HSE06 run on β-Ga₂O₃, complex of nitrogen substituting for oxygen and lithium substituting for gallium (remark: Li_Ga–N_O(+5) has rearranged away from the named sites; the host may rearrange around Li_Ga–N_O(+5); Li_Ga–N_O(+5) may not be converged; shallow levels aren't counted) finished: highest stable charge = 5 e
r²SCAN with HSE06 band edges run on CaGeO₃ (P1̄, triclinic), aluminum substituting for germanium, Wyckoff position 2i (0.48, 0.44, 0.81) (remark: further charges may be stable) finished: emission width at 300 K (electron capture at charge 0) = 0.73 eV
r2SCAN run on (110)-oriented cubic Ba₂YTaO₆ surface, terminated by 2 O over Ba₂YTaO₂ finished: filled surface states above valence top = 0.44 eV, empty surface states below conduction bottom = 0.70 eV, tensile surface stress averaged over directions = 0.0 N/m
r²SCAN with HSE06 band edges run on BaGa(BO₃)F₂ (P6₃/m, hexagonal), boron vacancy, at the defect's most favorable μ limit (remark: further charges may be stable) finished: formation energy with Fermi level at valence band top (charge -3) = 16.41 eV